First-principles data

compound, case, theory, remark, result
"I-covered Rh(100) at a coverage of 3.5 I atoms/nm², starting from the clean surface", 1.15 nm² cell, r2SCAN+rVV10, its electronic state is in doubt; r2SCAN+rVV10's magnetism here may be an artefact; this method missed its lab check on level shifts, "work function 4.28 eV; modification-induced work function change, ΔΦ -0.92 eV"
gas-phase TS for protolytic formation of Ta(NH2NH)(CH3)2Cl2 from Ta(CH3)3Cl2 and N2H4 with release of CH4, singlet path, ωB97X-D3(BJ), -, bond-forming H···C distance 1.43 angstrom; Mayer bond order (MBO) of the H–C bond being formed 0.43
"Si-rich hydrogenated amorphous silicon nitride (a-SiN:H, 13 at.% H, Si52N56H16 supercell)", "one Ar atom, at one cell's lowest site, centred 2.11 Å from the nearest atom of the undisturbed glass, closest contact Ar to H 2.38 Å", r2SCAN on r2SCAN+rVV10 geometries, not checked against measurements; the glass is a bond-switching model, "E_sol (vs. free gas, < 0 if bound) 0.58 eV"
O_i in a-InGaZnO4 (quench rate 3 K/ps), "at a site where it rests at charge 0 as a peroxide ion, with O bonded to Zn at 2.08 Å, Ga at 2.20 Å, Zn at 2.21 Å, and O bonded to Ga at 1.93 Å, In at 2.20 Å", HSE, "a learned potential made the glass; not checked against measurements, and a related check on crystals missed; a single hole may be bound too weakly; one site in one model; includes a lasting rearrangement of the glass", (−2/−1) double acceptor level below the conduction band 1.39 eV; (−2/−1) double acceptor level above the valence band 1.10 eV
amorphous GeSe with one added W atom, "charge +5, Fermi level at mid-gap, mean over cells' lowest sites", r2SCAN+rVV10 on r2SCAN geometries, not checked against measurements; a learned potential made the glass, solution energy with respect to elemental bulk W 3.42 eV; solution energy relative to a free W atom -4.93 eV
bare Mo(110), "Ru atom (bonded to 6 C, and to 4 Mo of the surface) of intact adsorbed Ru(EtCp)2, coverage 0.89 per nm²", r2SCAN ΔSCF on r2SCAN+rVV10 geometries, "not checked against measurements; partly dissociated, with a bond stretched by over 18%; less sure for a transition metal in a compound", "core-level Ru 3d5/2 binding-energy shift (relative to Ru bonded to 10 C in gaseous Ru(EtCp)2, after adding the adsorbate-free surface's work function) -0.93 eV; initial-state part of the Ru 3d5/2 shift (relative to Ru bonded to 10 C in gaseous Ru(EtCp)2, after adding the adsorbate-free surface's work function) 1.90 eV"
one bismuth atom adsorbed on a 1T-phase PtSe2 monolayer, -, rev-vdW-DF2, the same calculation in r2SCAN+rVV10 missed its lab check on metal adatoms, adatom binding energy relative to the free atom (negative = bound) -0.850 eV
IrF6 adsorbed on Ir(100), -, detailed balance with unit sticking on r2SCAN+rVV10//rev-vdW-DF2, the same calculation in rev-vdW-DF2 missed its lab check on binding energies, log10(k_des/s⁻¹) at 200 °C -13.8; log10(k_des/s⁻¹) at 300 °C -8.6; log10(k_des/s⁻¹) at 400 °C -5.0